Calculated properties

Task: estimate the TM result for Zr8In [I4/mmm].
Answer: mean density of states in a window of roughly ±0.2 eV centred on E_F 1.092 states/eV per atom